[optB88-vdW] HfPtS4 (#10), two-dimensional (2D) nanosheet, 2L (remark: doubtful: the cells may differ in a second way, such as a distortion that only some of them made, so their differences needn't come from the stated change): electron effective mass = 0.42 m0
[rSCAN] In3GaP4 (#215): electron effective mass = 0.09 m0